We ran transition-state theory on rev-vdW-DF2//r2SCAN+rVV10 on H2 adsorbed on a full inhibitor layer of 3-hexyne (bound by hexyne + H* → C6H11*; 2.7 per nm²) on W native oxide, modeled as a-WO3 with 4.1 OH/nm² (10 Pa gas pressure, 1.46 nm² cell) (remark: r2SCAN+rVV10 missed its lab check on layers' densities and losses; one patch of a glass that a learned potential made) and found that its log10(equilibrium coverage) of the molecularly adsorbed species at 250 °C, as a fraction of sites and with reactions neglected is -8.7.
We ran transition-state theory on rev-vdW-DF2//r2SCAN+rVV10 on H2 adsorbed on a full inhibitor layer of aniline (bound by aniline + OH* → C6H6N* + H2O; 2.7 per nm²) on native oxide of molybdenum, modeled as amorphous MoO3 with 4.1 OH per nm² (10 Pa gas pressure, 1.46 nm² cell) (remark: r2SCAN+rVV10 missed its lab check on layers' densities and losses; one patch of a glass that a learned potential made) and found that its log10(equilibrium coverage) of the molecularly adsorbed species at 250 °C, as a fraction of sites and with reactions neglected is -7.1.
We ran ωB97M-V//r2SCAN+rVV10 on the reaction [C3H3N2]H* + Hf(NMe2)4 → [C3H3N2]Hf(NMe2)3* + HNMe2 (Hf(NMe2)4 = tetrakis(dimethylamido)hafnium) at a full inhibitor layer of imidazole (bound by imidazole + OH* → C3H3N2* + H2O; 3.3 per nm²), less one molecule per cell, on amorphous HfO2 with 6.7 OH per nm² (1.19 nm² cell) (remark: not checked against measurements; an unconfirmed saddle; one patch of a glass that a learned potential made; other bonds change too) and found that its TS energy relative to separated reactants is -1.18 eV and its energy barrier with respect to the adsorbed state is 0.24 eV.
When the reaction [C3H2N2]H* + HfCl4 → [C3H2N2]HfCl3* + HCl at a full inhibitor layer of imidazole (bound by imidazole → C3H3N2* + ½ H2; 6.1 per nm²) on pristine Cu(111) (10 Pa gas pressure, 1.48 nm² cell) is calculated with transition-state theory on r2SCAN+rVV10 (remark: not checked against measurements; with estimated vibrations), the Arrhenius activation energy of the reaction from the adsorbed state at 250 °C is 2.22 eV, the log10 of the forward prefactor in s⁻¹ at 250 °C, with the adsorbed state as the initial state is 12.7, the log k (base 10, k in s⁻¹) for the surface reaction from the adsorbed state at 250 °C is -8.7 and the log10 γ (γ = reaction probability per collision) at 250 °C is -21.8.
We ran r2SCAN+rVV10 on the reaction F* + Hf(NEtMe)4 → NEtMe* + HfF(NEtMe)3 (Hf(NEtMe)4 = tetrakis(ethylmethylamido)hafnium) on a-SiO2 (F coverage: 4.1 nm⁻²) (1.45 nm² surface unit cell) (remark: one patch of a glass that a learned potential made; the slab has a lower form) and found that its length of the new N-Si bond in the product is 1.68 angstrom.
We ran r2SCAN+rVV10 on the reaction MoCl5 → MoCl5* (between the inhibitors) at a full inhibitor layer of 1,2-ethanedithiol (bound by ethanedithiol → C2H5S2* + ½ H2; 3.4 per nm²) on clean TiN (100) facet (1.78 nm² surface unit cell) (remark: not checked against measurements; other bonds change too; the inhibitors move aside, over an unknown barrier; the reference layer relaxed to a lower form) and found that its ΔEr for forming the adsorbed products from the non-interacting reactants is -3.02 eV.
When the reaction [C6H5N]H* + Ru(EtCp)2 → [C6H5N]Ru(EtCp)* + EtCpH (Ru(EtCp)2 = bis(ethylcyclopentadienyl)ruthenium) at a full inhibitor layer of aniline (bound by aniline → C6H6N* + H*; 2.7 per nm²) on clean (010) surface of orthorhombic NiSi (Pnma, b < a and b < c) (10 Pa gas pressure, 1.13 nm² cell) is calculated with transition-state theory on r2SCAN+rVV10 (remark: not checked against measurements; from a constrained structure, not a true saddle; other bonds change too; the slab has a lower form; with estimated vibrations), the log10 of the forward prefactor in s⁻¹ at 250 °C, with the adsorbed state as the initial state is 13.0 and the log k (base 10, k in s⁻¹) for the surface reaction from the adsorbed state at 250 °C is -23.3.
When the reaction [C6H5N]H* + Mo(NMe2)4 → [C6H5N]Mo(NMe2)3* + HNMe2 (Mo(NMe2)4 = tetrakis(dimethylamido)molybdenum) at a full inhibitor layer of aniline (bound by aniline → C6H6N* + ½ H2; 2.7 per nm²), less one molecule per cell, on bare W(110) (1.48 nm² cell) is calculated with rev-vdW-DF2//r2SCAN+rVV10 (remark: not checked against measurements), the TS energy relative to separated reactants is 0.27 eV, the ΔEr for forming the adsorbed products from the non-interacting reactants is -0.52 eV and the overall reaction energy, separated reactants to separated products is -0.70 eV.
We ran transition-state theory on optB88-vdW//r2SCAN+rVV10 on the reaction Ru(acac)2(CO)2 → Ru(acac)(CO)2* + acac* (Ru(acac)2(CO)2 = bis(acetylacetonato)dicarbonylruthenium) at a full inhibitor layer of butanethiol (bound by BuSH → C4H9S* + ½ H2; 5.7 per nm²), less one molecule per cell, on pristine Ru(0001) (10 Pa gas pressure, 1.57 nm² cell) (remark: not checked against measurements; from a constrained structure, not a true saddle; with estimated vibrations) and found that its log k (base 10, k in s⁻¹) for the surface reaction from the adsorbed state at 250 °C is -30.4.
We ran r2SCAN+rVV10 on the reaction N-H* + Ru(C6H6)(chd) → N-Ru(C6H6)(chd·H)* (Ru(C6H6)(chd) = (benzene)(1,3-cyclohexadiene)ruthenium) on β-phase Si3N4(0001) covered by 6.0 OH and 6.0 NH per nm² (1.50 nm² surface unit cell) (remark: not checked against measurements; other bonds change too; the path runs on past a lower product; the slab has a lower form) and found that its ΔEr for forming the adsorbed products from the non-interacting reactants is 2.12 eV.
We ran HSE06-D3(BJ)//r2SCAN+rVV10 on the reaction O-H* + MoCl5 → O-MoCl4* + HCl at a full inhibitor layer of FC6H4NH2 (bound by FC6H4NH2 + OH* → C6H5NF* + H2O; 3.6 per nm²), less one molecule per cell, on amorphous Al2O3 surface with an OH density of 7.2 nm⁻² (1.11 nm² surface unit cell) (remark: not checked against measurements; one patch of a glass that a learned potential made; the slab has a lower form) and found that its TS energy relative to separated reactants is -0.36 eV, its energy barrier with respect to the adsorbed state is 1.36 eV and its inhibitor-induced shift in transition-state energy (inhibited minus uninhibited surface, each at its best site) is 1.09 eV.
When the reaction CoCp(CO)2 → C7H4CoO2* + H* (by C-H scission; CoCp(CO)2 = dicarbonyl(cyclopentadienyl)cobalt) on pristine Co(0001) (10 Pa gas pressure, 0.84 nm² cell) is calculated with transition-state theory on r2SCAN+rVV10 (remark: this method missed its lab check on sticking probabilities; assumes that the H is carried off; other bonds change too; with estimated vibrations), the log10 of the site-normalized net reaction rate in s⁻¹ at 150 °C, with competing channels neglected is 2.5, the log10 of the site-normalized net reaction rate in s⁻¹ at 250 °C, with competing channels neglected is 4.1, the log10 of the site-normalized net reaction rate in s⁻¹ at 350 °C, with competing channels neglected is 4.2 and the log10 of the site-normalized net reaction rate in s⁻¹ at 450 °C, with competing channels neglected is 4.2.
We ran transition-state theory on optB88-vdW//r2SCAN+rVV10 on H2 adsorbed on a full inhibitor layer of butanethiol (bound by BuSH → C4H9S* + H*; 5.1 per nm²) on bare C54-phase TiSi2(001) (10 Pa gas pressure, 1.57 nm² cell) (remark: r2SCAN+rVV10 missed its lab check on layers' densities and losses; the slab has a lower form) and found that its log10(equilibrium coverage) of the molecularly adsorbed species at 250 °C, as a fraction of sites and with reactions neglected is -6.8.
We ran rev-vdW-DF2//r2SCAN+rVV10 on the reaction C2H5O* + H2 → EtOH + H* at a full inhibitor layer of ethanol (bound by EtOH + OH* → C2H5O* + H2O; 5.7 per nm²) on wurtzite CoO(0001) with 5.7 bridging OH per nm² (a model of cobalt's native oxide) (1.40 nm² cell) (remark: r2SCAN+rVV10 missed its lab check on layers' densities and losses; includes a rearrangement of the surface; the reference surface relaxed to a lower form; this method nearly closes the oxide's gap) and found that its energy barrier with respect to the adsorbed state is 0.56 eV.
When the reaction O-H* + Hf(NMe2)4 → O-Hf(NMe2)3* + HNMe2 (Hf(NMe2)4 = tetrakis(dimethylamido)hafnium) at a full inhibitor layer of butanethiol (bound by BuSH + OH* → C4H9S* + H2O; 3.8 per nm²), less one molecule per cell, on disordered RuO2 layer on Ru(0001), with 3.8 OH per nm² (a model of ruthenium's native oxide) (1.57 nm² cell) is calculated with optB88-vdW//r2SCAN+rVV10 (remark: not checked against measurements; an unconfirmed saddle; its electronic state is in doubt; one patch of a glass that a learned potential made; the reference layer relaxed to a lower form), the TS energy relative to separated reactants is -0.15 eV and the inhibitor-induced shift in transition-state energy (inhibited minus uninhibited surface, each at its best site) is 3.07 eV.
When the reaction MoO2Cl2 → MoO2Cl2* (between the inhibitors) at a full inhibitor layer of hexanethiol (bound by HexSH → C6H13S* + ½ H2; 5.9 per nm²), less one molecule per cell, on pristine Mo(110) (1.54 nm² surface unit cell) is calculated with optB88-vdW//r2SCAN+rVV10 (remark: not checked against measurements; the inhibitors move aside, over an unknown barrier; the reference layer relaxed to a lower form), the ΔEr for forming the adsorbed products from the non-interacting reactants is -3.02 eV.